First-principles data

Q: What does HSE06 on r2SCAN geometries give for an O atom (bonded to 1 In, 1 Ga and 1 Zn; 3.92 Å from the defect) at interstitial H (charge +1; as a hydroxyl; nearest metals Ga at 2.5 Å, Ga at 2.7 Å, In at 2.8 Å, Ga at 3.3 Å and Ga at 3.9 Å) in underdense amorphous InGaZnO₄ of density 4.75 g/cm³ (remark: such values missed their lab check; a learned potential made the glass; includes a lasting rearrangement of the glass)?
A: The nuclear quadrupole coupling constant C_Q of ¹⁷O is 6.60 MHz.